When a substitutional Ge impurity at the B site (next to 3 N) in B5N4As in Imm2, orthorhombic (site fraction 1/25) is calculated with LDA, the DOS within ~0.4 eV of EF is 0.043 states/eV per atom.
When CaRuO3 in Pnma, orthorhombic is calculated with SevenNet-0 (machine-learned potential), the ΔEf is -1.84 eV/atom.